zeta-V4C3: calculated and measured properties

Lattice constant c. Calculations give 27.86 Å with DFT (r2SCAN). In the lab it is 27.83 Å (laitakarite type).

Lattice constant a. Calculations give 2.908 Å with DFT (r2SCAN). Experiment gives 2.917 Å (laitakarite type).